{"compound": "Sc-Fe-Sn compound ScFe2Sn", "space_group": "#139", "system": "(112) facet", "method": "DFT (r2SCAN)", "specific surface energy [J/m²]": 1.19}
{"compound": "CaYSi2Te6", "space_group": "#2", "system": "(-111) facet", "method": "r2SCAN+rVV10", "specific surface energy [J/m²]": 0.36}
{"compound": "Zr-Ni-Al compound Zr3Ni6Al2", "space_group": "#229", "system": "(100) facet, non-spin-polarized", "method": "DFT (r2SCAN)", "specific surface energy [J/m²]": 2.28}
{"compound": "Ba2ZnO2Te", "space_group": "#127", "system": "(001) facet", "method": "DFT (r2SCAN)", "specific surface energy [J/m²]": 0.52}